First-principles data

Calculations on a tetragonal P4mm BaTiO<sub>3</sub>(001) slab between two Ir-terminated IrAl(001) contacts held at the same potential (16 cation planes thick, ending in TiO2 below and BaO above, CsCl-type IrAl strained to fit the film, abrupt single-domain model, polarized away from the top interface) with RPBE on r²SCAN+rVV10 geometries (remark: not checked against measurements; the electrode is strained by up to 6.2%; carriers spilled into the film in r2SCAN+rVV10, so barriers and fields reflect a pinned band edge, not the interface) yield an out-of-plane electric field in the film (negative if it opposes the polarization) of 0.3 MV/cm.
Calculations on a short-circuited Pt(001)/PbTiO<sub>3</sub>(001)/Pt(001) capacitor with a tetragonal P4mm film (t<sub>FE</sub> = 17 cation layers, PbO-terminated, film strain ε<sub>xx</sub> = ε<sub>yy</sub> = -3%, FCC Pt strained to the FE lattice, sharp interfaces, single domain) with LDA on r²SCAN+rVV10 geometries (remark: not checked against measurements; a band edge may be pinned at the Fermi level) yield an out-of-plane electric field in the film (negative if it opposes the polarization) of -2.0 MV/cm.
Calculations on a shorted capacitor of wurtzite Al0.67Sc0.33N (0001) between Ru(0001) electrodes (8 cation planes thick, ordered alloy with zigzag chains of the rarer cation, hcp Ru strained to fit the film, abrupt single-domain model) with r²SCAN+rVV10 (remark: not checked against measurements) yield an out-of-plane electric field in the film (negative if it opposes the polarization) of 1.7 MV/cm.
Calculations on a short-circuited Cr(001)/BaTiO<sub>3</sub>(001)/Cr(001) capacitor with a tetragonal P4mm film (16 cation planes thick, ending in TiO2 below and BaO above, bcc Cr strained to fit the film, single domain, polarized away from the top interface, reached by spontaneous reversal from the opposite polarity) with LDA on r²SCAN+rVV10 geometries (remark: not checked against measurements; carriers spilled into the film in r2SCAN+rVV10, so barriers and fields reflect a pinned band edge, not the interface) yield an out-of-plane electric field in the film (negative if it opposes the polarization) of 1.7 MV/cm.
Calculations on a shorted SrRuO<sub>3</sub>(001)/PbTiO<sub>3</sub>(001)/SrRuO<sub>3</sub>(001) MFM stack (tetragonal P4mm ferroelectric, SrO electrode termination) (17 cation planes thick, ending in TiO2, cubic perovskite SrRuO3 strained to fit the film, abrupt single-domain model, with Al in place of all the outermost cations at its top interface, polarized toward the top interface) with LDA on r²SCAN+rVV10 geometries (remark: not checked against measurements; carriers spilled into the film in r2SCAN+rVV10, so barriers and fields reflect a pinned band edge, not the interface) yield an out-of-plane electric field in the film (negative if it opposes the polarization) of -2.9 MV/cm.
Calculations on a metal-ferroelectric-metal stack of (111)-oriented Pca2_1 Hf<sub>0.5</sub>Zr<sub>0.5</sub>O<sub>2</sub> and Al(111) electrodes at zero bias (6 cation layers thick, ordered alloy, fcc Al strained to match the film, abrupt interfaces, single domain, polarization relative to cubic fluorite) with r²SCAN+rVV10 (remark: not checked against measurements) yield an out-of-plane electric field in the film (negative if it opposes the polarization) of 0.5 MV/cm.
With TASK on r²SCAN+rVV10 geometries, we obtain for a shorted SrIrO<sub>3</sub>(001)/BaTiO<sub>3</sub>(001)/SrIrO<sub>3</sub>(001) MFM stack (tetragonal P4mm ferroelectric, IrO<sub>2</sub> electrode termination) (BaO-terminated film of 17 cation planes, cubic perovskite SrIrO<sub>3</sub> electrodes coherently strained to the film, sharp interfaces, monodomain) (remark: not checked against measurements; a band edge is near the Fermi level in r2SCAN+rVV10, so carriers may spill into the film) an out-of-plane electric field in the film (negative if it opposes the polarization) of -2.8 MV/cm.
Calculations on a shorted capacitor of wurtzite Al0.67Sc0.33N (0001) between Rh(111) electrodes (8 cation planes thick, ordered alloy with zigzag chains of the rarer cation, fcc Rh strained to fit the film, abrupt single-domain model) with LDA on r²SCAN+rVV10 geometries (remark: not checked against measurements) yield an out-of-plane electric field in the film (negative if it opposes the polarization) of 0.4 MV/cm.
Calculations on a shorted capacitor of polar (Pca21) ZrO2 (001) between Al(111) electrodes (8 cation planes thick, fcc Al strained to fit the film, abrupt single-domain model, polarization counted from cubic fluorite) with PBEsol in Quantum ESPRESSO on r²SCAN+rVV10 geometries (remark: not checked against measurements; the electrode is strained by up to 6.5%) yield an out-of-plane electric field in the film (negative if it opposes the polarization) of 0.4 MV/cm.
With r²SCAN+rVV10, we obtain for a tetragonal P4mm BaTiO<sub>3</sub>(001) slab between two Ru-terminated RuAl(001) contacts held at the same potential (17 cation layers, BaO-terminated, CsCl-type RuAl strained to match the film, abrupt interfaces, single domain) (remark: not checked against measurements; the electrode is strained by up to 5.9%; carriers spilled into the film in r2SCAN+rVV10, so barriers and fields reflect a pinned band edge, not the interface) an out-of-plane electric field in the film (negative if it opposes the polarization) of -0.7 MV/cm.
With PBEsol in Quantum ESPRESSO on r²SCAN+rVV10 geometries, we obtain for a shorted capacitor of wurtzite AlN (0001) between B-ended ZrB2(0001) electrodes (8 cation planes thick, AlB2-type ZrB2 strained to fit the film, abrupt single-domain model) (remark: not checked against measurements) an out-of-plane electric field in the film (negative if it opposes the polarization) of 7.7 MV/cm.
With TASK on r²SCAN+rVV10 geometries, we obtain for a shorted SrRuO<sub>3</sub>(001)/BaTiO<sub>3</sub>(001)/SrRuO<sub>3</sub>(001) MFM stack (tetragonal P4mm ferroelectric, SrO electrode termination) (17 cation layers, TiO<sub>2</sub>-terminated, -3% biaxial strain, cubic perovskite SrRuO<sub>3</sub> strained to match the film, abrupt interfaces, single domain) (remark: not checked against measurements; sensitive to spin; carriers spilled into the film in r2SCAN+rVV10, so barriers and fields reflect a pinned band edge, not the interface) an out-of-plane electric field in the film (negative if it opposes the polarization) of -4.8 MV/cm.
With PBEsol on r²SCAN+rVV10 geometries, we obtain for a shorted FeCAP made of (111)-oriented Pca21 Hf<sub>0.5</sub>Zr<sub>0.5</sub>O<sub>2</sub> and Ru(0001) electrodes (thickness: 6 cation planes, alloy: ordered, electrodes: hcp Ru strained to the film, model: abrupt single-domain, P reference: cubic fluorite, top interface: +1/2 N per outermost cation, P direction: bottom to top) (remark: not checked against measurements) an out-of-plane electric field in the film (negative if it opposes the polarization) of 1.9 MV/cm.
Calculations on a shorted capacitor of polar (Pca21) Hf0.5Zr0.5O2 (001) between W(110) electrodes (8 cation planes thick, ordered alloy, bcc W strained to fit the film, abrupt single-domain model, polarization counted from cubic fluorite, with 1/2 O removed and 1/2 F added for each outermost cation at its top interface, polarized away from the top interface) with TASK on r²SCAN+rVV10 geometries (remark: not checked against measurements) yield an out-of-plane electric field in the film (negative if it opposes the polarization) of 3.2 MV/cm.
Calculations on a shorted capacitor of wurtzite Al0.67Sc0.33N (0001) between Zr-ended ZrB2(0001) electrodes (8 cation planes thick, ordered alloy with zigzag chains of the rarer cation, AlB2-type ZrB2 strained to fit the film, abrupt single-domain model) with PBEsol on r²SCAN+rVV10 geometries (remark: not checked against measurements; carriers spilled into the film in r2SCAN+rVV10, so barriers and fields reflect a pinned band edge, not the interface) yield an out-of-plane electric field in the film (negative if it opposes the polarization) of 7.6 MV/cm.
Calculations on a hexagonal wurtzite AlN(0001) slab between the N-terminated (111) surfaces of two TiN electrodes shorted together (8 cation layers thick, rock-salt TiN strained to match the film, abrupt interfaces, single domain) with r²SCAN+rVV10 (remark: not checked against measurements; an electrode reconstructed; sensitive to the k-mesh) yield an out-of-plane electric field in the film (negative if it opposes the polarization) of 2.3 MV/cm.
With TASK on r²SCAN+rVV10 geometries, we obtain for a polar orthorhombic Hf<sub>0.5</sub>Zr<sub>0.5</sub>O<sub>2</sub>(001) thin film (space group Pca2_1) with silicon-terminated CoSi<sub>2</sub>(001) top and bottom electrodes shorted together (ordered alloy slab spanning 8 cation planes, fluorite-phase CoSi<sub>2</sub> constrained to the film's in-plane lattice, one domain, abrupt interfaces, polarization defined against cubic fluorite) (remark: not checked against measurements; the electrode is strained by up to 5.1%) an out-of-plane electric field in the film (negative if it opposes the polarization) of -0.4 MV/cm.
With r²SCAN+rVV10, we obtain for a hexagonal wurtzite Al<sub>0.67</sub>Sc<sub>0.33</sub>N(0001) slab between the Ti-terminated (111) surfaces of two TiN electrodes shorted together (8 cation planes thick, ordered alloy with zigzag chains of the rarer cation, rock-salt TiN strained to fit the film, abrupt single-domain model, with 2/3 N added for each outermost cation at its top interface, polarized away from the top interface) (remark: not checked against measurements; the electrode is strained by up to 5.6%; an electrode reconstructed) an out-of-plane electric field in the film (negative if it opposes the polarization) of -0.9 MV/cm.
Calculations on a shorted capacitor of wurtzite ZnO (0001) between N-ended NbN(111) electrodes (8 cation planes thick, rock-salt NbN strained to fit the film, abrupt single-domain model) with PBEsol on r²SCAN+rVV10 geometries (remark: not checked against measurements; an electrode reconstructed; sensitive to the k-mesh; carriers spilled into the film in r2SCAN+rVV10, so barriers and fields reflect a pinned band edge, not the interface) yield an out-of-plane electric field in the film (negative if it opposes the polarization) of 2.8 MV/cm.
Calculations on a shorted capacitor of polar (Pca21) Hf0.5Zr0.5O2 (001) between Pt(111) electrodes (8 cation planes thick, ordered alloy, fcc Pt strained to fit the film, abrupt single-domain model, polarization counted from cubic fluorite) with TASK on r²SCAN+rVV10 geometries (remark: not checked against measurements; the electrode is strained by up to 5.7%; an electrode reconstructed) yield an out-of-plane electric field in the film (negative if it opposes the polarization) of 0.8 MV/cm.
Calculations on a short-circuited Au(001)/BaTiO<sub>3</sub>(001)/Au(001) capacitor with a tetragonal P4mm film (16 cation planes thick, ending in TiO2 below and BaO above, fcc Au strained to fit the film, abrupt single-domain model, polarized toward the top interface) with TASK on r²SCAN+rVV10 geometries (remark: not checked against measurements; sensitive to the k-mesh; a band edge is near the Fermi level in r2SCAN+rVV10, so carriers may spill into the film) yield an out-of-plane electric field in the film (negative if it opposes the polarization) of 0.5 MV/cm.
Calculations on a shorted FeCAP made of (001)-oriented Pca21 Hf<sub>0.5</sub>Zr<sub>0.5</sub>O<sub>2</sub> and Cu(111) electrodes (8 cation layers thick, ordered alloy, fcc Cu strained to match the film, abrupt interfaces, single domain, polarization relative to cubic fluorite) with LDA on r²SCAN+rVV10 geometries (remark: not checked against measurements) yield an out-of-plane electric field in the film (negative if it opposes the polarization) of 2.3 MV/cm.
Calculations on a parallel-plate capacitor of wurtzite-type GaN(0001) with both Pd(111) plates grounded (ferroelectric: 8 cation layers, single domain, electrodes: FCC Pd strained to the ferroelectric, interfaces: abrupt) with PBEsol on r²SCAN+rVV10 geometries (remark: not checked against measurements) yield an out-of-plane electric field in the film (negative if it opposes the polarization) of -1.2 MV/cm.
With LDA on r²SCAN+rVV10 geometries, we obtain for (001)-oriented polar orthorhombic Hf<sub>0.5</sub>Zr<sub>0.5</sub>O<sub>2</sub> (space group Pca2_1) between short-circuited carbon-terminated TaC(111) electrodes (8 cation planes thick, ordered alloy, rock-salt TaC strained to fit the film, single domain, polarization counted from cubic fluorite) (remark: not checked against measurements; an electrode reconstructed; an interface reacted) an out-of-plane electric field in the film (negative if it opposes the polarization) of 1.0 MV/cm.
Calculations on a tetragonal P4mm PbTiO<sub>3</sub>(001) slab between two Ir-terminated IrAl(001) contacts held at the same potential (17 cation layers, TiO<sub>2</sub>-terminated, CsCl-type IrAl strained to match the film, abrupt interfaces, single domain) with LDA on r²SCAN+rVV10 geometries (remark: not checked against measurements; the electrode is strained by up to 8.3%; carriers spilled into the film in r2SCAN+rVV10, so barriers and fields reflect a pinned band edge, not the interface) yield an out-of-plane electric field in the film (negative if it opposes the polarization) of -2.3 MV/cm.
Calculations on a parallel-plate capacitor of wurtzite-type Al<sub>0.67</sub>Sc<sub>0.33</sub>N(0001) with both Pt(111) plates grounded (8 cation planes thick, ordered alloy with zigzag chains of the rarer cation, fcc Pt strained to fit the film, abrupt single-domain model, with 2/3 N added for each outermost cation at its top interface, polarized toward the top interface) with LDA on r²SCAN+rVV10 geometries (remark: not checked against measurements) yield an out-of-plane electric field in the film (negative if it opposes the polarization) of 2.1 MV/cm.
Calculations on a short-circuited Pt(001)/BaTiO<sub>3</sub>(001)/Pt(001) capacitor with a tetragonal P4mm film (t<sub>FE</sub> = 17 cation layers, TiO<sub>2</sub>-terminated, film strain ε<sub>xx</sub> = ε<sub>yy</sub> = -3%, FCC Pt strained to the FE lattice, sharp interfaces, single domain) with RPBE on r²SCAN+rVV10 geometries (remark: not checked against measurements; a band edge is near the Fermi level in r2SCAN+rVV10, so carriers may spill into the film) yield an out-of-plane electric field in the film (negative if it opposes the polarization) of -1.8 MV/cm.
With PBEsol on r²SCAN+rVV10 geometries, we obtain for a shorted capacitor of monoclinic (P21/c) Hf0.5Zr0.5O2 (001) between Ti-ended TiN(111) electrodes (8 cation planes thick, ordered alloy, clamped to the polar phase's lattice, twofold axis a along the polar phase's long axis, rock-salt TiN strained to fit the film, abrupt single-domain model) (remark: not checked against measurements) an out-of-plane electric field in the film (magnitude) of 0.1 MV/cm.
Calculations on a shorted capacitor of polar (Pca21) Hf0.5Zr0.5O2 (001) between Mo(110) electrodes (8 cation planes thick, ordered alloy, at -2% biaxial strain, bcc Mo strained to fit the film, abrupt single-domain model, polarization counted from cubic fluorite) with RPBE on r²SCAN+rVV10 geometries (remark: not checked against measurements) yield an out-of-plane electric field in the film (negative if it opposes the polarization) of 0.4 MV/cm.
With LDA on r²SCAN+rVV10 geometries, we obtain for a short-circuited Pd(001)/KNbO<sub>3</sub>(001)/Pd(001) capacitor with a tetragonal P4mm film (16 cation layers, NbO<sub>2</sub>-terminated bottom and KO-terminated top, fcc Pd strained to match the film, abrupt interfaces, single domain, polarization up after spontaneous reversal from down) (remark: not checked against measurements; carriers spilled into the film in r2SCAN+rVV10, so barriers and fields reflect a pinned band edge, not the interface) an out-of-plane electric field in the film (negative if it opposes the polarization) of 1.4 MV/cm.
With LDA on r²SCAN+rVV10 geometries, we obtain for a hexagonal wurtzite GaN(0001) slab between the N-terminated (111) surfaces of two ZrN electrodes shorted together (8 cation layers thick, rock-salt ZrN strained to match the film, abrupt interfaces, single domain) (remark: not checked against measurements; carriers spilled into the film in r2SCAN+rVV10, so barriers and fields reflect a pinned band edge, not the interface) an out-of-plane electric field in the film (negative if it opposes the polarization) of 6.1 MV/cm.
With RPBE on r²SCAN+rVV10 geometries, we obtain for a parallel-plate capacitor of wurtzite-type AlN(0001) with both Ta(110) plates grounded (film: 8 cation layers, single domain, electrodes: BCC Ta strained to film, interfaces: abrupt) (remark: not checked against measurements) an out-of-plane electric field in the film (negative if it opposes the polarization) of 3.3 MV/cm.